Simulation summary

Calculations on a Mn substitutional on Pb (Mn_Pb) in lead zirconate titanate 50/50 (Pb₂ZrTiO₆) in R3m (on the 3a site with 9 O neighbours at a mean 2.77 Å) with r²SCAN (remark: this charge state isn't settled) yield a minimum Mn–O interatomic distance in charge state +4 of 1.56 Å, an off-center displacement of Mn (charge state +4) of 1.04 Å, a minimum Mn–O interatomic distance in charge state +1 of 1.88 Å, an off-center displacement of Mn (charge state +1) of 1.37 Å, a minimum Mn–O interatomic distance in charge state 0 of 2.10 Å and an off-center displacement of Mn (charge state 0) of 0.89 Å.